Computed values

1. O2SnZn in Pm, No. 6, neutral Zn self-interstitial (Zn_i), 32-atom supercell: r2SCAN meta-GGA largest host-atom relaxation distance 0.938 angstrom
2. Ca6Mg2Sr in P4/mmm, No. 123, Y on the Ca site (Y_Ca) (site 2 of 3), sublattice concentration 1/24: r²SCAN+SOC DOS within ~0.4 eV of EF 1.053 states/eV per atom
3. Nb2SSe3 in P-6m2, Sb substituting for Nb (site 1 of 3), 1 in 12: GAM DOS within ~0.4 eV of EF 0.684 states/eV per atom
4. Ag15Pt in P-6m2, No. 187: HSE06 hybrid DFT DOS within ~0.4 eV of EF 0.255 states/eV per atom
5. Ge2HfTa2(101) slab in P4/mbm, No. 127, 12.5 Å thick film: DFT (PBEsol) vacuum work function 3.99 eV
6. CdISb in P2_1/m, No. 11: r²SCAN+D3(BJ) volume per atom 38.6 Å3/atom
7. epsilon-FeSi, Ag on the Fe site (Ag_Fe), sublattice concentration 1/32: MACE-MPA-0 (machine-learned potential) substitutional energy 2.42 eV
8. YScPd in Pnma: MS1 calculated band-gap energy 0.00 eV